DFT results

Compound	Symmetry	Case	experiment	Functional	Remark	Result
CuAl2-type iron distannide	-	-	a = 6.539, c = 5.311 Å (CuAl2 type)	DFT-r2SCAN	not the ground state	unit-cell edge length a 6.613 Å; c 5.302 Å
BeZnTe2	Pmc21	(010) surface plane, 21.4 Å thick film	-	DFT-PBEsol	-	surface formation energy 0.36 J/m^2
RbLiCuAs	P21/m	-	-	AM05	doubtful: it includes the strain energy of another functional's geometry	formation energy per atom -0.35 eV atom⁻¹
Sc5AsSe5	C2/m	(100) surface plane, 11.4 Å thick film	-	HSE12s	-	electron work function 3.59 eV
ordered Mg0.5Cd1.5SnO3	Pm	neutral cadmium on the tin site (Cd_{Sn}) (site 2 of 2), 24 atoms/cell	-	SCAN+rVV10	-	theoretical widest band gap in the vicinity of the Fermi level 0.816 eV; theoretical ε(lowest unoccupied) − ε(highest occupied) 0.816 eV
Ag3VTe4	P-43m	tellurium-site selenium (Se_{Te}), 1 in every 16 substituted	-	DFT-PBEsol	-	substitution energy E_sub -0.39 eV
Mg2ZnO3	-	(001) film, about 13 Å thick ({100} on the underlying cubic axes), with Cu for the outermost Zn	-	HLE17	-	electron work function 6.75 eV
SiO2	C2/c	Te substituting for Si (site 1 of 2), 1 in 12	-	DFT-r2SCAN	-	substitution energy E_sub 7.33 eV
RuIr4Co3	P4/mmm	(110) surface plane, 5.6 Å thick film	-	vdW-DF-cx	-	net magnetization 0.61 μB per atom
BaMgAsH	P3m1	(11-20) surface, 4.5 Å film	-	HISS	-	E_vac − E_VBM 4.01 eV
ordered CuInS1.5Te0.5	C2	copper-site silver (Ag_{Cu}), 1 in every 8 substituted	-	GW (G₀W₀@HSE06)	-	theoretical widest band gap in the vicinity of the Fermi level 0.775 eV; theoretical ε(lowest unoccupied) − ε(highest occupied) 0.775 eV
MgCd2SeTe2	C2	-	-	mBEEF	doubtful	theoretical widest band gap in the vicinity of the Fermi level 0.952 eV; theoretical ε(lowest unoccupied) − ε(highest occupied) 0.952 eV
Cr2Pd4AgAu	I4/mmm	-	-	PBEsol+DMFT	-	theoretical bandgap energy 0.00 eV
γ-gallium(II) selenide	R3m	gallium-site vanadium (site 2 of 2), x_V = 25%	-	PBEsol+DMFT	-	largest local d moment surviving at long times in the paramagnet 2.750 μB; max. d-shell μ_inst 3.054 μB
Ga3Al2N2As3	R3m	(11-20) surface, 5.5 Å film	-	DFT-r2SCAN	-	E_vac − E_VBM 5.30 eV
BaPtAuBi2	P21/m	(100) surface plane, 10.0 Å thick film	-	DFT (LDA)	doubtful: it includes the strain energy of another functional's geometry	surface formation energy 0.83 J/m^2
BaMg2AgZn	I4mm	Au substituting for Ag, 1 in 9	-	vdW-DF2	doubtful: it includes the strain energy of another functional's geometry	substitution energy E_sub -0.97 eV
Mn3Co4Si	I4/mmm	manganese-site nickel (Ni_{Mn}) (site 1 of 2), 1 in every 12 substituted	-	vdW-DF2	doubtful: it includes the strain energy of another functional's geometry	substitution energy E_sub 0.53 eV
Rh2ZnB	Cmcm	-	-	DFT-PBEsol	-	volume 11.7 Å³/atom
RuFeP4	P2/m	-	-	DFT-PBEsol	-	frequency of the lowest Γ-point optical mode (negative values denote imaginary frequencies) 199.7 cm-1
YNi4Sb2	P42/mnm	(001) surface, 10.0 Å film	-	DFT-r2SCAN	-	surface formation energy 1.43 J/m^2
LiCaGaF6	P312	(11-20) surface, 7.6 Å film	-	r²SCAN-L	-	E_vac − E_VBM 8.42 eV
Mg2WPd9	P4/mmm	neutral Mg vacancy, 48-atom cell, from the pure elements	-	DFT-PBEsol	-	E_f 3.54 eV
BeGePAs	Cc	phosphorus-site carbon (C_{P}), 1 in every 8 substituted	-	MS0	doubtful: it includes the strain energy of another functional's geometry	substitution energy E_sub 2.88 eV
Sc3MoO6	R-3	scandium-site hafnium (Hf_{Sc}), 1 in every 12 substituted	-	DFT-HSE06	-	theoretical widest band gap in the vicinity of the Fermi level 1.596 eV; highest spin moment of any atom 1.927 μB
C14N2H6SeS	P1	-	-	r²SCAN+D3(BJ)	doubtful	hole effective mass (harmonic mean over directions) 0.489 m₀
AsP	-	neutral arsenic vacancy (V_{As}) in a sheet, 32-atom simulation cell, P-rich chemical potentials	-	DFT (LDA)	doubtful: it includes the strain energy of another functional's geometry	E_f 3.16 eV
V11Ru	Immm	-	-	PET-MAD-S 1.6 (machine-learned potential)	-	volume 13.4 Å³/atom
NaTi5Se8	C2/m	neutral Se interstitial, 28-atom cell, from the pure elements	-	DFT-PBEsol	-	E_f 1.25 eV
HfPtNiZn	I-4m2	-	-	DFT-r2SCAN	-	unit-cell edge length a 3.982 Å; c 7.485 Å
In6AlP7	R3m	neutral phosphorus vacancy (V_{P}) (site 5 of 7), 42 atoms/cell	-	r²SCAN+D3(BJ)	doubtful: the moment doesn't fit the electron count, so bands are partly filled on this k-mesh	total magnetic moment per cell 0.875 μB; highest spin moment of any atom 0.148 μB
LaZn4	Cmcm	(110) surface plane, 10.6 Å thick film	-	HISS	-	electron work function 3.62 eV